Computed values

| formula | symmetry | method | abs(CQ) for Ga [MHz] | frequency of the uppermost Ga NQR line [MHz] |
|---|---|---|---|---|
| MnAu3Ga | Cmcm | DFT (r2SCAN) | 4.56 | 2.39 |